rhombohedral BFO [#161] was studied in r2SCAN+U, where its E_form equals -1.53 eV per atom.